Calculated properties

| Formula | System | Method | Remark | Isotropic hyperfine parameter a(⁶⁹Ga) [MHz] | Dipolar hyperfine coupling T(⁶⁹Ga) (A∥ = A_iso + 2T) [MHz] |
|---|---|---|---|---|---|
| wurtzite GaN | nitrogen-on-gallium antisite defect, charge +3, spin 1/2, about Cs symmetry, nucleus: Ga with 4 N at 1.94 to 1.96 Å, 4.73 Å from the atom with the most spin, mean of 2 alike | r²SCAN on HSE06 geometries | the isotropic part lacks core polarization; in a test radical the isotropic part was over 25% off the all-electron value | 0.94 | 2.56 |